Computed values

Within MACE-MPA-0 (machine-learned potential), half-Heusler ZrCoSb is found to have a volume of 18.8 Å³/atom.
Ta6S6AsSe5 (space group Cm) (far pair) was studied in rev-vdW-DF2, where its density of states within about 0.4 eV of the Fermi level equals 0.670 states/eV per atom.
Within PBE, the (110) surface of B2 WMo (space group Pm-3m) (9.0 Å film) is found to have a theoretical band gap of 0.00 eV.
TaNbN2 (space group Imm2) was studied in PET-OMat-S (machine-learned potential), where its formation energy equals -1.18 eV/atom.